Compound; Space group; System; Theory; Result
sodium silver antimonide Na3Ag3Sb2; R-3m; -; M08-SO; calculated smallest direct gap 2.780 eV
Ti2W3 intermetallic; R-3m; +3% (0001) biaxial strain, out-of-plane dimension fixed; HSE06; lowest optical phonon at the zone centre (negative if imaginary) 135.6 cm⁻¹